- amorphous InGaZnO4 (cooled at 270 K/ps), O atom (bonded to 2 In, 1 Ga and 1 Zn; 3.64 Å from the defect) (the higher in coupling of 2 such) at interstitial H (charge -1; as a hydroxyl; nearest metals Zn at 2.5 Å, Ga at 2.8 Å, In at 2.9 Å, Zn at 3.0 Å and Ga at 3.1 Å): HSE06 on r²SCAN geometries (remark: such values missed their lab check; a learned potential made the glass; metals trap two of the electrons, and in HSE06 such forms are almost never as stable as charge +1; includes a lasting rearrangement of the glass) nuclear quadrupole coupling constant C_Q of ¹⁷O 4.61 MHz